Calculated properties

At the an optimally tuned hybrid (PBE-based) level, chalcopyrite CuBSe$_{2}$ shows a tuned share of exact exchange at short range of 26.2 % and a spread of the Wannier function that it's tuned on of 3.73 Å².